{"compound": "GeNb2Ni2Si", "space_group": "Pmc2_1", "system": "(010)-oriented surface, 14.2 Å slab", "method": "HSE12", "computed energy band gap [eV]": 0.00}
{"compound": "Ag2BaSb2", "space_group": "P4/nmm", "system": "(110)-oriented surface, 7.2 Å slab", "method": "HSE06 hybrid DFT", "computed energy band gap [eV]": 0.00}